When N4Te3 [Fm-3m, #225] is calculated with r2SCAN+rVV10, the net spin moment is 0.00 Bohr magnetons per atom.

When F6IrLiPb [I-4, #82] is calculated with r2SCAN, the net spin moment is 0.00 Bohr magnetons per atom.

When NaLaCoO3 [P4/mmm] is calculated with r2SCAN+U, the net spin moment is 0.18 Bohr magnetons per atom.

When AuLaO2 [Pmmn, #59] is calculated with r2SCAN+rVV10, the net spin moment is 0.00 Bohr magnetons per atom.

When RbSe [P-62m, #189] is calculated with PBE, the net spin moment is 0.00 Bohr magnetons per atom.

We ran r2SCAN+rVV10 on Mg5SiAs2 [I-4m2] and found that its net spin moment is 0.00 Bohr magnetons per atom.

When Ca3FeO4 [R-3m, #166] is calculated with HSE06, the net spin moment is 0.50 Bohr magnetons per atom.

We ran r2SCAN on rhombohedral FHoO (remark: 4f moments left out) and found that its net spin moment is 0.00 Bohr magnetons per atom.

We ran r2SCAN on RaN6 [P-1] and found that its net spin moment is 0.00 Bohr magnetons per atom.

We ran r2SCAN+rVV10 on CsAgTe [Cmcm] and found that its net spin moment is 0.00 Bohr magnetons per atom.

When Ag3F6Mn [C2/m, #12] is calculated with r2SCAN+U (remark: the magnetic order is undecided), the net spin moment is 0.00 Bohr magnetons per atom.

When I10La6Os [P-1, #2] is calculated with r2SCAN+rVV10, the net spin moment is 0.00 Bohr magnetons per atom.

When F4FeLi [I4_1md, #109] is calculated with r2SCAN+U, the net spin moment is 0.00 Bohr magnetons per atom.

When O3OsTa4V [Amm2, #38] is calculated with PBE, the net spin moment is 0.00 Bohr magnetons per atom.

When BH2LiS [Cmme, #67] is calculated with r2SCAN, the net spin moment is 0.00 Bohr magnetons per atom.

We ran r2SCAN on Ir8TmW [P4/m, #83] (remark: 4f moments left out) and found that its net spin moment is 0.00 Bohr magnetons per atom.